Simulation summary

formula  case  theory  remark  result
hydroxylated α-Al2O3(0001), with 15.3 bridging OH per nm²  Al atom (in AlBr; bonded to Br, and to 3 O of the surface) of the adsorbed product of the step O-H* + O-AlBr2* → (O)2AlBr* + HBr (earlier: AlBr3 monomer binds at O-H and loses Br as HBr), coverage 0.73 per nm²  HSE06 ΔSCF on r²SCAN+rVV10 geometries  its lab check passed, but had no case like this; the product may have lower forms  Al 2p3/2 core-level shift with respect to the substrate line 0.40 eV
adsorbate-free β-Si3N4(0001)  Al atom (bonded to O and 2 C, and to N of the surface) of intact adsorbed AlMe2(OiPr), surface coverage 0.67 nm⁻²  r²SCAN ΔSCF on r²SCAN+rVV10 geometries  not checked against measurements; the surface is metastable, as it has a lower form; at best metastable, as a reacted form is lower  Al 2p3/2 core-level shift relative to Al bonded to O and 2 C in gas-phase AlMe2(OiPr) 1.42 eV; initial-state part of the Al 2p3/2 shift (relative to Al bonded to O and 2 C in gaseous AlMe2(OiPr)) 2.79 eV; final-state relaxation contribution to the Al 2p3/2 core-level shift, referenced to Al bonded to O and 2 C in the free AlMe2(OiPr) molecule -1.37 eV